Calculated properties

At the r2SCAN ΔSCF on r2SCAN+rVV10 geometries level, an O atom (bonded to Mo, and to La of the surface) of intact adsorbed MoO2Cl2 on hydroxylated (0001) surface of hexagonal La2O3 with 10.0 OH groups per nm² (surface coverage 0.83 nm⁻²) (remark: not checked against measurements; one of several forms of this termination; the surface is metastable, as it has a lower form; partly dissociated, with a bond stretched by over 18%; a bond of the surface opens) shows an initial-state component of the O 1s binding energy shift with respect to O bound to Mo in gaseous MoO2Cl2 of -2.70 eV.

According to r2SCAN ΔSCF on r2SCAN+rVV10 geometries, a surface O atom (bonded to 3 Hf, and to O of the adsorbate; 1.7 Å below the adsorbate-free surface's top heavy atom) beside adsorbed atomic O on hydroxylated m-HfO2(-111) surface with terminal OH, bridging OH and H2O coverages of 2.3, 2.3 and 2.3 nm⁻² (surface coverage 0.76 nm⁻²) (remark: its lab check passed, but had no case like this) has an O 1s XPS shift due to initial-state effects, measured from the substrate's own peak of 2.18 eV.

According to PBEsol ΔSCF on HSE06 geometries, an O atom (bonded to 1 Si at 1.63 Å and 2 In at 2.10 to 2.47 Å; 2.9 Å from the defect's centre; 1.5 Å into the amorphous InGaZnO4 from the interface) at an O vacancy with added N (charge 0; spin moment 1 μB; 1.3 Å into the amorphous InGaZnO4 from the interface) in a stack of amorphous SiO2 on amorphous InGaZnO4 (remark: atoms' shifts narrowly missed their lab check; one small model of the interface) has an initial-state part of ΔEB(O 1s) w.r.t. the mean EB of interior sites in amorphous InGaZnO4 with the defect absent of -0.96 eV and a core-hole screening part of the oxygen 1s XPS peak shift from the mean position inside the defect-free amorphous InGaZnO4 layer of 0.47 eV.

At the r2SCAN ΔSCF on r2SCAN+rVV10 geometries level, an O atom (in C10H10O3Sc; bonded to C and O; accepting an H bond from O; one of 2 alike) of the adsorbed product of the step O-Sc(C5H5)2* + O3 → O-Sc(C5H5)(C5H5O3)* (earlier: ScCp3 binds at O-H and loses Cp as CpH) on (101)-oriented α-cristobalite SiO2 with a single-silanol surface concentration of 4.9 × 10¹⁴ cm⁻² (surface coverage 0.61 nm⁻²) (remark: not checked against measurements; the product may have lower forms) shows a ΔBE_initial(O 1s) vs O bonded to O in gas-phase O3 of -0.94 eV.